Calculated properties

r²SCAN predicts that O7Rh2Sr3 [No. 139] has a volume of 13.1 Å³ per atom.